amorphous Os2Al3 (melt-quenched) was studied in PBEsol (remark: a learned potential made the glass), where its typical nearest-neighbor distance rNN among Os atoms equals 2.69 Å, its representative nearest-Al distance for Os atoms equals 2.48 Å and its typical nearest-neighbor distance rNN among Al atoms equals 2.63 Å.